When an ultrathin sheet of SnVS4 (C2/m) (1L nanosheet) is calculated with GGA-PBEsol, the net magnetic moment is 0.12 μB per atom.
We ran optB88-vdW on an ultrathin sheet of MoWS4 (Pm) (1L nanosheet) and found that its cleavage energy is 0.45 J/m².
We ran GGA-PBEsol on PbGeSi (C2) and found that its lattice constant a is 7.425 Å, its lattice constant b is 12.97 Å, its lattice constant c is 3.899 Å, its density is 6.427 g/cm³, its mean distance to the nearest neighbour is 2.489 Å and its mean distance from Pb to its 4 nearest neighbours is 2.899 Å.
We ran MACE-MPA-0 (machine-learned potential) on the Ga(i)^× defect in AlGaP2 (P-4m2) (32-atom cell, μi = μi(pure element)) and found that its formation energy is 2.69 eV.
When Zn3MgS2Se2 (11-20) (P3m1) (6.0 Å thick) is calculated with PW91 (remark: doubtful: it includes the strain energy of another functional's geometry), the surface energy is 0.43 J/m².
We ran r²SCAN+rVV10 on a neutral P vacancy in Co2P (I4/mmm) (under +1.5% of biaxial strain in the (001) plane, 24-atom cell, Co-rich) (remark: doubtful) and found that its formation energy is 4.58 eV.
We ran HSE06 on BiIn2Ag3O6 (C2/m) (remark: doubtful: it includes the strain energy of another functional's geometry) and found that its energy of mixing from AgInO2 and AgBiO2 in the R-3m structure is -2.583 meV/atom.
When Co6Ir (C2/m) is calculated with MACE-MPA-0 (machine-learned potential), the shear modulus (Hill average) is 113.1 GPa and the Young's modulus (Hill average) is 288.7 GPa.
We ran GGA-PBEsol on the (100) surface of rutile SnO2 (P42/mnm) (4.8 Å film) and found that its electron affinity is 6.19 eV. In experiments on SnO2 (P42/mnm), the electron affinity is 4.9 eV.
When an ultrathin sheet of 1T-PtSSe (1L nanosheet) is calculated with LDA (remark: doubtful), the electron affinity is 4.09 eV.
We ran r²SCAN+SOC on the B(Si) defect (site 1 of 4) in Sn2Si4C5Ge (Cm) (1 out of 12) (remark: doubtful: it includes the strain energy of another functional's geometry) and found that its substitution energy is 0.55 eV.
We ran LDA on D023 hafnium trialuminide (100) (7.9 Å thick) and found that its mean distance to the nearest neighbour is 2.779 Å, its distance between the film's outermost nuclei is 6.159 Å and its shortest distance between two atoms is 2.746 Å.
When VTiSi4 (110) (F222) (8.1 Å thick) is calculated with revPBE (remark: doubtful: it includes the strain energy of another functional's geometry), the surface energy is 2.17 J/m².
When MgCaF4 (I4_1md) is calculated with PBEsol+D3(BJ), the volume is 13.0 Å³ per atom.
When Zn2SeTe (P3m1) is calculated with Stillinger-Weber (force field), the elastic constant C44 is 28.31 GPa.
We ran HSE06@PBE on the (100) surface of Ga3PAs2 (I-4m2) (7.9 Å film) and found that its theoretical smallest direct gap is 2.076 eV.
When AgThPO (100) (P4/nmm) (7.9 Å thick) is calculated with r²SCAN, the mean distance to the nearest neighbour is 2.412 Å, the distance between the film's outermost nuclei is 6.005 Å and the shortest distance between two atoms is 2.176 Å.
We ran r²SCAN+D3(BJ) on an ultrathin sheet of ZrSSe (P3m1) (1L nanosheet) and found that its mean electron effective mass is 0.47 electron masses.
We ran GGA-PBEsol on rock salt scandium bismuthide (001) (Fm-3m) (18.0 Å thick) and found that its surface energy is 0.57 J/m².
We ran r²SCAN+rVV10 on a sheet of Bi4S3Te3 (C2/m) (2 layers) and found that its electron affinity is 5.00 eV.
When rock salt hafnium nitride (110) (4.8 Å thick) is calculated with GGA-PBE, the surface energy is 2.76 J/m².
When the (001) surface of Cu (Fm-3m) (10.9 Å film) is calculated with GGA-PBE, the work function is 4.46 eV. When it is measured, the work function is 4.59 eV (fcc, single crystal, (001) face).
When the Cu(Pb) defect in PbSbO2Cl (Cmcm) (1 out of 6) is calculated with HSE06, the theoretical gap between filled and empty levels is 2.824 eV, the net spin moment of the cell is 1 μB and the largest spin moment on one atom is 0.732 μB.
When Mg substituting for Na in NaHF2 (I4/mcm) (1 in 8) is calculated with GGA-PBEsol, the theoretical widest gap near the Fermi level is 6.362 eV and the theoretical gap between filled and empty levels is 0.000 eV.